DFT results

1. Ta2YLaO8 (C2, No. 5), -2.4% biaxial strain parallel to (100): PBEsol calculated direct band gap 4.017 eV